First-principles data

compound & symmetry & theory & result \\
\hline
Cu$_{2}$Pd$_{3}$Mg & P-3m1 & DFT (r2SCAN) & shear elastic modulus 53.6 GPa; E 143 GPa; negative ratio of transverse to axial strain 0.34; crystal density 9.41 g/cc; K 148 GPa; universal anisotropy index A^U 2.5 \\
Ag$_{4}$SiTe$_{5}$ & I4 & r2SCAN+rVV10 & reflectance dip wavelength 500 nm; R$_{min}$ at the reflectivity dip 33 % \\